{"formula": "the gas-phase reaction ZnMeEt → ZnMe + Et", "xc": "a collision-limit estimate on r2SCAN-D4//PBE0-D3(BJ)", "remark": "not checked against measurements", "log10 of an upper bound on the high-pressure rate constant in s⁻¹ at 200 °C": -10.0, "log10 of an upper bound on the high-pressure rate constant in s⁻¹ at 300 °C": -5.0, "log10 of an upper bound on the high-pressure rate constant in s⁻¹ at 400 °C": -1.5}
{"formula": "gaseous Cr(CO)5(NCMe)", "case": "NCMe: acetonitrile", "xc": "ωB97M-V//PBE0-D3(BJ)", "spin multiplicity 2S+1 of the electronic ground state": 1}
{"formula": "the gas-phase reaction Ta(NEt)(OtBu)3 → Ta(NEt)(OH)(OtBu)2 + Me2C=CH2", "xc": "r2SCAN-D4//PBE0-D3(BJ)", "remark": "not checked against measurements", "one-step activation enthalpy at 298 K [kJ/mol]": 212.7}
{"formula": "bimolecular gas-phase addition step NH3 + MoO2I2 → Mo(NH2O)(OH)I2", "xc": "ωB97M-V//ωB97X-D3(BJ)", "remark": "not checked against measurements", "ΔHr(T = 298 K) [kJ/mol]": 153.7, "Gibbs free energy of the products relative to the reactants at 100 °C and 1 bar [kJ/mol]": 202.8, "Gibbs free energy of the products relative to the reactants at 200 °C and 1 bar [kJ/mol]": 216.4, "Gibbs free energy of the products relative to the reactants at 300 °C and 1 bar [kJ/mol]": 229.9, "Gibbs free energy of the products relative to the reactants at 400 °C and 1 bar [kJ/mol]": 243.2}
{"formula": "bare Si(100), with buckled dimers (p(2×2))", "case": "Cl atom (bonded to Si of the surface; one of 2 alike) of reacted WOCl4 (split into Cl2OW (on Si) and 2 × Cl (on Si)), coverage 0.85 per nm²", "xc": "r2SCAN ΔSCF on r2SCAN+rVV10 geometries", "remark": "its lab check passed, but had no case like this; other products may be lower", "Cl 2p3/2 core ionization energy (relative to the vacuum level of the surface with no adsorbate, calibrated using one experimental peak) [eV]": 204.04}
{"formula": "a-HfO2 with a surface OH coverage of 6.7 per nm²", "case": "reaction [C4H9S]* + Hf(NMe2)4 → NMe2* + [C4H9S]Hf(NMe2)3 (Hf(NMe2)4 = tetrakis(dimethylamido)hafnium) at a full inhibitor layer of butanethiol (bound by BuSH + OH* → C4H9S* + H2O; 3.3 per nm²), in-plane cell area 1.19 nm², pressure of the gas 10 Pa", "xc": "transition-state theory on optB88-vdW//r2SCAN+rVV10", "remark": "not checked against measurements; from a constrained structure, not a true saddle; one patch of a glass that a learned potential made; with estimated vibrations", "log10 of the net rate per site in s⁻¹ at 150 °C, for this reaction in the absence of competing ones": -8.7, "log10 of the net rate per site in s⁻¹ at 250 °C, for this reaction in the absence of competing ones": -8.5, "log10 of the net rate per site in s⁻¹ at 350 °C, for this reaction in the absence of competing ones": -8.4}
{"formula": "aluminum nitride (AlN)", "case": "Ge incorporated on the Al sublattice paired with the N vacancy (Ge_{Al}–V_{N}), lowest formation energy configuration for each q", "xc": "hybrid DFT (HSE06)", "remark": "its two charges lie on unlike sites or axes; not checked against measurements", "thermodynamic transition level ε(+1/0) relative to the valence band maximum at a hydrostatic volumetric strain of -1.5% [eV]": 3.444, "thermodynamic transition level ε(+1/0) relative to the valence band maximum at a hydrostatic volumetric strain of +1.5% [eV]": 3.418, "(+1/0) charge transition level above the VBM at -2% biaxial strain in the (001) plane [eV]": 3.175, "(+1/0) charge transition level above the VBM at +2% biaxial strain in the (001) plane [eV]": 3.656, "defect level E(+1/0) − Ev in the most stable orientation, uniaxially stressed along [100] to -1% strain [eV]": 3.435, "defect level E(+1/0) − Ev in the most stable orientation, uniaxially stressed along [100] to +1% strain [eV]": 3.499}
{"formula": "PF3 adsorbed on the Al(CH3)-precovered (4.9 nm⁻²), Al/Ni-terminated NiAl(110) surface", "case": "surface cell area 1.64 nm²", "xc": "RPBE//rev-vdW-DF2", "remark": "the same calculation in rev-vdW-DF2 missed its lab check on clean surfaces", "adsorption energy E_ads (negative = bound) [eV]": -0.26}
{"formula": "fcc Ir(100) capped with a thin melt-quenched Ta layer", "case": "layer atom density 26 per nm², sample mean (N = 2), simulation cell area 118 Å²", "xc": "DFT (r2SCAN)", "remark": "a learned potential made the layer; the samples are probably one ordered structure", "mean interatomic distance of bonded Ir–Ta pairs linking added atoms and substrate [angstrom]": 2.85}
{"formula": "amorphous gallium-zinc oxide (2:1 Ga:Zn)", "case": "O atom (bonded to 2 Ga and 1 Zn; 3.40 Å from the defect) at an O vacancy holding one H (charge -1; as H on metal; the missing O was bonded to 2 Ga and 1 Zn; nearest metals Ga at 1.3 Å, Ga at 2.0 Å, Zn at 2.1 Å, Ga at 3.1 Å and Ga at 3.3 Å)", "xc": "DFT (r2SCAN)", "remark": "such values missed their lab check; a learned potential made the glass; metals trap two of the electrons, and in HSE06 such forms are almost never as stable as charge +1", "NQCC C_Q for ¹⁷O [MHz]": 5.21, "asymmetry parameter of the nuclear quadrupole interaction": 0.72}
{"formula": "gas-phase dissociative electron attachment e⁻ + Ta(NtBu)(OH)2 → Ta(OH)2 + NtBu⁻", "xc": "r2SCAN-D4//ωB97X-D3(BJ)", "remark": "not checked against measurements; a ground state's spin is unsure", "0 K thermochemical limit for the reaction [eV]": 5.44}
{"formula": "wurtzite GaN", "sg": "P63mc", "case": "interstitial Ni, charge +1, spin 1/2, about Cs symmetry, nucleus: Ga with 4 N at 1.90 to 2.10 Å and 1 Ni at 2.31 Å, 2.31 Å from the atom with the most spin, mean of 2 alike", "xc": "PBEsol on HSE06 geometries", "remark": "the isotropic part lacks core polarization", "isotropic hf interaction constant a of ⁶⁹Ga [MHz]": -29.8, "⁶⁹Ga anisotropic hyperfine parameter b (A∥ = a + 2b) [MHz]": 2.87}
{"formula": "In-Ga-Zn oxide (amorphous, 3:1:2 metal atomic ratio)", "case": "O atom (bonded to 3 In; to 2 In and 1 Zn without the defect; 2.41 Å from the defect) at an O vacancy (charge +2; the missing O was bonded to 4 In; nearest metals In at 2.0 Å, In at 2.3 Å, In at 2.4 Å, In at 2.4 Å and Ga at 3.3 Å)", "xc": "LAK on r2SCAN geometries", "remark": "such values missed their lab check; a learned potential made the glass; includes a lasting rearrangement of the glass", "NQCC C_Q for ¹⁷O [MHz]": 5.29}
{"formula": "amorphous indium-zinc oxide (1:3 In:Zn)", "case": "O atom (bonded to 4 Zn; 3.50 Å from the defect) at an O vacancy (charge 0; the missing O was bonded to 1 In and 3 Zn; nearest metals Zn at 1.6 Å, Zn at 1.8 Å, In at 1.9 Å, Zn at 3.1 Å and Zn at 3.2 Å)", "xc": "HSE06 on r2SCAN geometries", "remark": "such values missed their lab check; a learned potential made the glass; it may ionize in a larger cell; the sign means little, as η is near 1", "NQCC C_Q for ¹⁷O [MHz]": -1.98}
{"formula": "monoclinic Hf0.5Zr0.5O2 (P21/c) with 3.12% of its metal sites occupied by Si and 3.12% of its O sites empty, the vacancies being uncompensated", "case": "0 GPa, Zr16Hf15SiO62 quasirandom supercell, single configuration", "xc": "hybrid DFT (HSE06)", "remark": "not checked against measurements", "average clamped static dielectric constant": 18.8, "ε∞ (mean)": 4.74, "ε_min^S (static, smallest principal value)": 15.0, "intermediate principal component of the static permittivity tensor (clamped)": 19.4, "highest principal static relative permittivity at constant strain": 21.9}
{"formula": "glassy Si4O5N2", "case": "reaction Si-N + HF → Si-F + H-N of one molecule with one Si-N bond, attack at Si bearing 2 O and 2 N, one 1.73 Å bond chosen as representative, leaving N attached to 3 Si with its other bonds 131° and 131° from it", "xc": "r2SCAN+rVV10", "remark": "barely checked against measurements; a learned potential made the glass; probably about 0.2 eV too low, to judge by coupled cluster on molecules; the highest of 2 saddles; the attacked bond doesn't fully break; a higher saddle may lie on the way", "transition-state energy relative to the gas-phase molecule and pristine glass [eV]": 0.75, "reaction barrier measured from the molecule's most stable state beside the bond [eV]": 1.28}
{"formula": "gas-phase reaction Ru(C5Me5)2 → Ru(C5Me5) + C5Me5", "xc": "PBE0-D3(BJ)", "shortest Ru-C distance to the leaving ligand in the reactant [angstrom]": 2.168, "maximum Ru-C distance to the leaving ligand in the reactant [angstrom]": 2.171, "total Mayer-Wiberg bond order to the leaving ligand": 1.62, "Bader fragment charge of the leaving ligand before dissociation [e]": -0.29, "ΔE_elec for dissociation into unrelaxed fragments [kJ/mol]": 636}
{"formula": "reaction 29/4 Ni2Si(s) + NiCp(NO)(g) → 1/2 Ni31Si12(s) + 1/4 Si3N4(s) + 1/2 SiO2(s) + 15/4 C(s) + 5/4 CH4(g)", "xc": "rev-vdW-DF2", "remark": "this method missed its lab check, putting depositions too far uphill", "electronic energy of reaction [eV]": -7.29, "reaction free energy at 200 °C with each gas at 1 bar [eV]": -7.07, "reaction free energy at 300 °C with each gas at 1 bar [eV]": -7.02, "reaction free energy at 400 °C with each gas at 1 bar [eV]": -6.96}
{"formula": "self-trapped holes (a peroxide at charge +2) in amorphous In-Ga-Zn oxide (In:Ga:Zn = 3:2:1)", "case": "on atoms within a few Å of an O site at the top of the valence band, originally bonded to In at 2.01 Å, In at 2.04 Å, In at 2.11 Å, Fermi level at the conduction band minimum, against the perfect film", "xc": "DFT (r2SCAN)", "remark": "a learned potential made the glass; not checked against measurements, and a related check on crystals missed; a single hole may be bound too weakly; one site in one model", "E_form, charge state +1 [eV]": 1.24}
{"formula": "water attack on cluster-modeled SiCN (Si(CH3)(NH2)2-NHSiH3) with Si-N bond rupture in aqueous solution", "case": "3 additional explicit water molecules, pure water, associative mechanism", "xc": "PBE0-D3(BJ)/SMD//B3LYP-D4", "remark": "this method missed its lab check; ωB97M-V's Si-N barriers are far below those from measured etch rates", "largest free energy barrier at 25 °C measured from the reactants or any preceding minimum [kJ/mol]": 71.5, "log10 of the pseudo-first-order Eyring rate constant per bond in s⁻¹ at 25 °C in pure water": 0.3}
{"formula": "Pt", "sg": "Fm-3m", "case": "F trapped at a vacancy", "xc": "PBEsol on rescaled r2SCAN geometries", "remark": "not checked against measurements; run without spin, though r2SCAN would give the crystal moments", "log10 of the vacancy-to-host-atom ratio at which half of the fluorine is trapped at 100 °C": -42.4, "log10 of the vacancy-to-host-atom ratio at which half of the fluorine is trapped at 400 °C": -23.8, "log10 of the vacancy-to-host-atom ratio at which half of the fluorine is trapped at 800 °C": -15.3}
{"formula": "isolated slab of 6 cation layers cleaved from bulk brookite TiO2 parallel to (001)", "case": "indexed with a = 9.2 Å, b = 5.4 Å, c = 5.1 Å, 1 × (O → 2 F) per 50 Å² surface cell on each side", "xc": "one-shot HSE06 on r2SCAN+rVV10 orbitals and geometries", "remark": "this method missed its lab check; the k-mesh can miss a band edge", "E_vac − E_VBM(bulk) averaged over both surfaces [eV]": 8.47}
{"formula": "pair of bare Ru(0001) and, as its reference, amorphous SiO2 with 4.1 OH/nm²", "case": "initial uptake of AlCl3 with no inhibitor, partial pressure of the precursor: 10 Pa", "xc": "transition-state theory on r2SCAN+rVV10 (no better than guessing on published processes)", "remark": "this method missed its lab check on sticking probabilities; first steps on ideal surfaces, not a film's selectivity; one patch of a glass that a learned potential made; the reference surface relaxed to a lower form; the slab has a lower form; this approach missed its lab check on selectivity; uptake on Ru(0001) may be too high; uptake on SiO2 may be too high", "log10 of the uptake rate ratio of Ru(0001) to SiO2 at 150 °C": 0.0, "log10 of the uptake rate ratio of Ru(0001) to SiO2 at 250 °C": 0.0, "log10 of the uptake rate ratio of Ru(0001) to SiO2 at 350 °C": 0.0}
{"formula": "single MoS2 sheet", "case": "one impact of a neutral 5 eV Cl atom, incident along the normal, aimed at a point 0.1 Å from the highest Mo atom, on a line that passes 1.77 Å from S at the top and 1.80 Å from S at the top, slab at 0 K, depths below the host's highest atom, negative above it", "xc": "r2SCAN molecular dynamics", "remark": "one trajectory, not a mean", "ΔE_pot at 97.5 fs [eV]": 1.56, "ΔE_pot at 116.5 fs [eV]": 1.25, "ΔE_pot at 136 fs [eV]": 1.37, "ΔE_pot at 156.6 fs [eV]": 1.11, "ΔE_pot at 200.5 fs [eV]": 1.67}
{"formula": "CeF(H2O)7³⁺ (aq)", "case": "eight-coordinate square antiprism, spin singlet", "xc": "ωB97M-V/SMD//B3LYP-D4 with no outer waters", "intrinsic atomic orbital (IAO) charge of the Ce atom [e]": 1.58, "partial charge of the coordinated fluorine atom in the intrinsic atomic orbital basis [e]": -0.34, "average H2O ligand charge (IAO) [e]": 0.25, "intrinsic atomic orbital (IAO) charge of the most positive hydrogen [e]": 0.445}
{"formula": "the reaction Al(CH3CH(CH2)CH3)Cl* → Al(CH3CH(CH2)CH3)* + Cl* on Al/Co-terminated CoAl(110)", "xc": "harmonic transition-state theory on optB88-vdW//rev-vdW-DF2", "remark": "the same calculation in rev-vdW-DF2 missed its lab check on barriers", "log10(k1/s⁻¹), forward step, T = 200 °C": 10.2, "log10(k1/s⁻¹), forward step, T = 300 °C": 10.6, "log10(k1/s⁻¹), forward step, T = 400 °C": 10.9, "300 °C reverse rate constant per site at unit coverages, log10(k/s⁻¹)": 9.5}
{"formula": "V_O–H complex near the a-Al2O3/a-InGaZnO4 interface", "case": "1.4 Å into the a-Al2O3 from interface 2", "xc": "DFT (r2SCAN)", "remark": "one site in one model; not checked against measurements", "E_bind of H (isolated-atom reference, positive = stable against loss of the atom), same charge +1 with and without the atom [eV]": 4.08}
{"formula": "intermediate in the aqueous cleavage of the Si-H bond of SiH2(GeH3)-H (a cluster model of SiGe) by HF", "case": "3 further explicit waters, etchant at 1 mol/L, associative path; at this point: adduct", "xc": "ωB97M-V/SMD//B3LYP-D4", "Si–H(leaving group) Wiberg bond index": 0.89, "intrinsic atomic orbital partial charge on the central silicon atom [e]": 0.71, "IAO partial charge of the leaving hydrogen atom [e]": -0.20, "Si-F Wiberg bond order (new bond)": 0.31}
{"formula": "the gas-phase reaction ZnMe2 + H2O → ZnMe(OH) + CH4", "xc": "ωB97M(2)//PBE0-D3(BJ)", "remark": "not checked against measurements", "298 K reaction enthalpy [kJ/mol]": -65.1}
{"formula": "aqueous cleavage of the Si-O bond of SiH-O at a corner of the cage Si4O6, whose other corners bear H (a cluster model of hydrogen silsesquioxane) by water (helped by H3PO4)", "case": "1 M etchant, 3 more waters treated explicitly, associative channel", "xc": "ωB97M-V/C-PCM//B3LYP-D4", "remark": "this method missed its lab check; the change with temperature is unreliable; a lower path may exist", "per-bond log10 TST rate (rate in s⁻¹) for 1 M etchant at T = 80 °C": 1.9, "per-bond log10 TST rate (rate in s⁻¹) for 1 M etchant at T = 160 °C": 2.2}
{"formula": "greenockite (cadmium sulfide)", "case": "O interstitial (O_{i}), atoms exchanged with reservoirs of the pure elements", "xc": "hybrid DFT (HSE06)", "remark": "a lower state may be missing; not checked against measurements", "defect formation energy at mid-gap [eV]": 0.37, "ground-state defect charge for EF − EV = Eg/2 [e]": 0.00, "formation energy at the VBM for charge state +1 [eV]": -0.27, "formation energy at the VBM for charge state 0 [eV]": 0.37}
{"formula": "the gas-phase reaction Cu(hfac)2(NH3) → Cu(hfac)2 + NH3", "case": "hfac: hexafluoroacetylacetonato", "xc": "ωB97M(2)//PBE0-D3(BJ)", "remark": "this method missed its lab check", "DH_298 (bond dissociation enthalpy) [kJ/mol]": 60.2}